Computed values

CH$_{3}$CH$_{2}$CHC(a) → CH$_{3}$CHCHC(a) + H(a) on the Mo(110) facet by r2SCAN+rVV10//rev-vdW-DF2 (remark: the same calculation in rev-vdW-DF2 missed its lab check) → forward activation barrier from the adsorbed reactant 0.28 eV
CHC(a) → C2(a) + H(a) on the Ru(10$\bar{1}$5) facet by rev-vdW-DF2 (remark: this method missed its lab check) → forward activation barrier from the adsorbed reactant 0.74 eV
decomposition of surface-bound RhCl(CO)$_{2}$ to surface-bound Rh(CO)$_{2}$ and Cl on Rh(111) with 23.8 coadsorbed B atoms per nm², 1.01 nm² cell by optB88-vdW//rev-vdW-DF2 (remark: the same calculation in rev-vdW-DF2 missed its lab check on clean surfaces' barriers; the surface itself rearranges; an adsorbed state may be short-lived; it may split as it lands; the layer has a lower arrangement that the search missed; the barrier may be too high, as the path starts above the reactants' lowest state; the saddle has no imaginary mode on a rigid slab; the layer rearranges into a lower form than its reference) → forward activation barrier from the adsorbed reactant 0.25 eV
reaction Ir(MeCp)(chd)* → Ir(cyclo[C(CH2)CHCHCHCH])(chd)* + H* on Ir(111) precovered with 5.0 O per nm², 1.61 nm² cell, chd: 1,3-cyclohexadiene by rev-vdW-DF2 (remark: this method missed its lab check on clean surfaces' barriers) → forward activation barrier from the adsorbed reactant 0.79 eV, change in transition-state energy from the clean surface, with both energies relative to the gas -0.01 eV